First-principles data

[DFT (r2SCAN)] AcH(CN2) [Cmcm]: E(VB) − E(VB−1) = 0.00 eV
[r2SCAN+rVV10] CsYSeS [P-3m1]: E(VB) − E(VB−1) = 0.00 eV
[r2SCAN+rVV10] P4O7Se [P-1]: E(VB) − E(VB−1) = 0.01 eV
[r2SCAN+rVV10] K2CaGeCl6 [R3]: E(VB) − E(VB−1) = 1.27 eV
[r2SCAN+rVV10] NaAgHgCl4 [Imma]: E(VB) − E(VB−1) = 0.00 eV
[DFT (r2SCAN)] Sr3HfGe2O9 [P-3m1]: E(VB) − E(VB−1) = 0.00 eV
[DFT (r2SCAN)] Ba2Ta6O15(SeO3)2 [C2/m]: E(VB) − E(VB−1) = 0.02 eV
[DFT (r2SCAN)] OsPS [P21/c]: E(VB) − E(VB−1) = 0.00 eV
[r2SCAN+rVV10] C22H10F6 [P21/c]: E(VB) − E(VB−1) = 0.09 eV
[r2SCAN+rVV10] Rb3Tl3CaBr8 [R-3m]: E(VB) − E(VB−1) = 0.00 eV
[r2SCAN+rVV10] RbScSnI6 [P312]: E(VB) − E(VB−1) = 0.66 eV
[DFT (r2SCAN)] Cs3CeF7 [Cm]: E(VB) − E(VB−1) = 0.00 eV